## ZnGeAs2 (P-4m2)
PBE+D3(BJ) results
energy of formation: -0.1 eV/atom
measured: ZnGeAs2 (I-42d): formation enthalpy = -73.2 kJ/mol